r²SCAN gives a neutral Li interstitial defect (Li_i) in cubic AlN in F-43m, No. 216 (32-atom host supercell) (remark: doubtful) a net spin moment of the cell of 0.203 μB and a largest spin moment on one atom of 0.002 μB.